Computed values

crystal	symmetry	system	method	result
Ni2SiGe	Fm-3m	-	r²SCAN	unit-cell edge length a 5.737 angstrom; calculated density 7.671 g cm⁻³; mean NN distance 2.484 angstrom; smallest first-neighbour distance of silicon 2.484 angstrom; largest Si–ligand distance in the first coordination shell 2.484 angstrom
tetragonal Fe5Pt3	I-4m2	external pressure of 3 GPa	PBEsol	unit-cell edge length a 3.697 angstrom; unit-cell parameter c 14.93 angstrom; calculated density 14.07 g cm⁻³; mean NN distance 2.578 angstrom; smallest first-neighbour distance of platinum 2.569 angstrom; largest Pt–ligand distance in the first coordination shell 2.677 angstrom
cubic Fe6PtPd	Fm-3m	-	PBEsol	unit-cell edge length a 7.341 angstrom; calculated density 10.69 g cm⁻³; mean NN distance 2.595 angstrom; smallest first-neighbour distance of palladium 2.595 angstrom; largest Pd–ligand distance in the first coordination shell 2.595 angstrom
HfZr6In	Cmmm	P4/mmm order	r²SCAN	unit-cell edge length a 6.329 angstrom; length of lattice vector b 6.331 angstrom; unit-cell parameter c 9.128 angstrom; calculated density 7.634 g cm⁻³; mean NN distance 3.165 angstrom